First-principles data

We ran DFT (r2SCAN) on double perovskite NbYBa2O6 and found that its mean Bader charge on barium atoms is 1.59 e, its mean Bader charge on yttrium atoms is 2.20 e, its mean Bader charge on niobium atoms is 2.87 e and its mean Bader charge on oxygen atoms is -1.38 e.
When Cu2RhY3 in P4/mmm, tetragonal is calculated with DFT (r2SCAN), the mean atomic volume is 21 A^3/atom.
We ran DFT (r2SCAN) on Zr2Zn2GaAl in P-6m2 and found that its ħω_p is 3.96 eV, its Fermi-surface rms average of vF is 5.43 ×10⁵ m/s, its ρλ is 17.9 ×10⁻¹⁶ Ω m², its ħω_p,min is 2.91 eV, its largest principal value of ωp is 5.49 eV and its best-axis ρλ is 10.3 ×10⁻¹⁶ Ω m².
We ran DFT (r2SCAN) on RhCoZrSi2 in I-4m2, tetragonal and found that its 4d-projected electron count per Zr site in the occupied bands is 3.1, its EF-referenced center of mass of the occupied Zr 4d partial DOS is -2.65 eV, its 3d-projected electron count per Co site in the occupied bands is 8.0, its EF-referenced center of mass of the occupied Co 3d partial DOS is -2.04 eV, its 4d-projected electron count per Rh site in the occupied bands is 8.4 and its EF-referenced center of mass of the occupied Rh 4d partial DOS is -3.79 eV.